{"formula": "HfRhPtAl", "sg": "I-4m2", "case": "Ga substituting for Al, 1 in 8", "xc": "DFT (PBEsol)", "ΔE_sub [eV]": 0.34}
{"formula": "ZrGe2N4", "sg": "Cc", "xc": "DFT-LDA", "remark": "doubtful: it includes the strain energy of another functional's geometry", "E_form [eV atom⁻¹]": -0.76}
{"formula": "B2 CoAl", "sg": "Pm-3m", "case": "Zn substituting for Al, 1 in 16", "xc": "HSE06 hybrid DFT", "ΔE_sub [eV]": 1.11}
{"formula": "Ca3Ag2Ge4", "sg": "C2/m", "xc": "r2SCAN meta-GGA", "E_form [eV atom⁻¹]": -0.50}